First-principles data

Within DFT-r2SCAN, La2Ru2Ge2B (space group C2/m) is found to have an absorption of a small sphere in water (400 to 700 nm) of 13 μm²/μm³ and an absorption of a small sphere in water (700 to 1350 nm) of 5.8 μm²/μm³.